VRh3 (space group Pm-3m) by PW91 => electronic DOS in a window of about ±0.2 eV centered on the Fermi energy 0.639 states/eV per atom, average v<sub>F</sub> 4.644 10⁵ m/s
Pd<sub>2</sub>GeBi (space group Cm), uniaxial ε_[100] = +1%, ε<sub>⊥</sub> = 0 by PW91 => electronic DOS in a window of about ±0.2 eV centered on the Fermi energy 0.359 states/eV per atom